Calculated properties

crystal & symmetry & case & functional & remark & result \\
\hline
alpha-gallium sesquioxide & R-3c & RTA, 300 K & PBEsol (partly with r2SCAN force constants) + Boltzmann transport (3- and 4-phonon and isotope scattering) & - & phonon mean free path (below which 10% of the heat is carried) 3.6 nm; phonon mean free path (below which 50% of the heat is carried) 66 nm; phonon mean free path (below which 90% of the heat is carried) 550 nm \\
ZrCl4 bound to hydroxylated bixbyite-phase Y2O3(111), areal density of bridging OH 3.1/nm² & - & coverage 0.52 per nm², reacted: split into ZrCl3 (on O and Y) and Cl (on Y), 1 Zr-Cl bond opened & HSE06-D3//r2SCAN+rVV10 & not checked against measurements; other products may be lower & reactive adsorption energy from the gas (negative if exothermic) -5.72 eV \\
AlAs & F-43m & coherent twin boundary on (111), a rotation twin & r2SCAN with an RPA correction & not checked against measurements & fault energy 12.8 mJ/m² \\
amorphous SiO2 with 4.1 OH/nm² & - & tetrakis(tert-butoxo)hafnium adsorbed on a full inhibitor layer of butylphosphonic acid (bound by BuPO3H2 + OH* → PC4H10O3* + H2O; 3.4 per nm²), 1.45 nm² supercell & transition-state theory on rev-vdW-DF2//r2SCAN+rVV10 & not checked against measurements; crowded by its periodic images; one patch of a glass that a learned potential made; the slab has a lower form; with estimated vibrations & log10 of the rate constant of molecular desorption in s⁻¹ (150 °C) 11.3 \\
gaseous RhS2 & - & name: rhodium disulfide & ωB97M-V//ωB97X-D3(BJ) & not checked against measurements; a ground state's spin is unsure; spin-contaminated; lacks the spin-orbit correction & anion vertical detachment energy 3.01 eV \\
wurtzite AlN with B on 12.5% of the cation sites & - & stress-free, one quasi-random Al42B6N48 cell, uniform polarization reversal through the layered hexagonal structure & DFT-LDA & - & spontaneous polarization (half the charge switched along c) 142.7 μC/cm² \\
amorphous In-Ga-Zn oxide (In:Ga:Zn = 1:1:4) & - & O atom (bonded to 1 In and 3 Zn; 3.08 Å from the defect) at interstitial H (charge +1; as a hydroxyl; nearest metals Zn at 2.3 Å, Ga at 2.5 Å, Zn at 2.5 Å, In at 2.6 Å and Zn at 2.9 Å) & LAK on r2SCAN geometries & such values missed their lab check; a learned potential made the glass; includes a lasting rearrangement of the glass & quadrupole coupling C_Q of ¹⁷O -2.96 MHz \\
SiHCl3 on a clean silicon (100) surface, p(2×2) reconstruction with asymmetric (buckled) dimers & - & coverage 0.85 per nm², reacted: split into SiHCl2 (on Si) and Cl (on Si), 1 Si-Cl bond opened & HSE06-D3//r2SCAN+rVV10 & the same calculation in r2SCAN+rVV10 missed its lab check; other products may be lower & reactive adsorption energy from the gas (negative if exothermic) -2.66 eV \\
gas-phase dissociation La(iPrCp)2 → La(iPrCp) + iPrCp & - & - & B2GP-PLYP-D3(BJ)//ωB97X-D3(BJ) & not checked against measurements; a ground state's spin is unsure & bond dissociation energy at 0 K 4.46 eV \\
gas-phase dissociative ionization e⁻ + RhCp(py) → RhCp⁺ + pyridine + 2 e⁻ & - & py: pyridine & B2GP-PLYP-D3(BJ)//ωB97X-D3(BJ) & not checked against measurements & thermochemical threshold energy at 0 K 8.99 eV \\
amorphous Al2O3 with 7.2 OH groups/nm² & - & B atom (in B2H6; bonded to 3 H, and to O of the surface) of reacted B2H6 (rearranged), surface concentration Γ = 0.90 nm⁻² & PBEsol ΔSCF on r2SCAN+rVV10 geometries & its lab check passed, but had no case like this; one small patch, and a learned potential made the glass; the surface is metastable, as it has a lower form; other products may be lower & core-level B 1s binding energy (from the vacuum level of the adsorbate-free surface, calibrated to one measured line) 195.65 eV \\
the gas-phase dissociative electron attachment e⁻ + RuI2(CO)2 → RuI(CO)2 + I⁻ & - & - & PBE0-D3(BJ)//ωB97X-D3(BJ) & not checked against measurements & thermochemical threshold energy at 0 K -0.84 eV \\
CH2CHCHO* → CHCHCHO* + H* on Cu(111) & - & - & optB88-vdW//rev-vdW-DF2 & the same calculation in rev-vdW-DF2 missed its lab check & activation barrier from the adsorbed reactant 1.33 eV; energy of the transition state relative to the gas-phase reactant 0.53 eV \\
a Si vacancy near the interface of pseudomorphic Si0.75Ge0.25 on Si(001) & - & 3.4 Å into the Si from interface 1, at a site bonded to 4 Si & HSE06 hybrid DFT & one site in one model & net spin moment (charge state -1) 1 μB; shortest distance across the vacancy, Si-Si (charge state -1) 2.76 Å; largest Hirshfeld spin of one atom, on Si (charge state -1) 0.24 μB \\
amorphous InGaZnO4 (cooled at 270 K/ps) & - & O atom (bonded to 1 Ga and 3 Zn; 2.86 Å from the defect) at an O vacancy holding two H (charge 0; as two H on metals; the missing O was bonded to 3 Zn; nearest metals Zn at 1.6 Å, Zn at 2.1 Å, Zn at 2.3 Å, Zn at 3.1 Å and In at 3.7 Å) & LAK on r2SCAN geometries & such values missed their lab check; a learned potential made the glass & quadrupole coupling C_Q of ¹⁷O -3.02 MHz \\
tetragonal (P42/nmc) ZrO2 with Gd on 6.25% of the cation sites and compensating vacancies on 1.56% of the O sites & - & clamped to the polar phase's (111) plane at -2% biaxial strain, in its own lowest orientation, one quasi-random Zr30Gd2O63 cell & r2SCAN+rVV10 & - & mean Born effective charge of Gd 4.07 e; mean Born effective charge of Zr 5.41 e; mean Born effective charge of O -2.71 e \\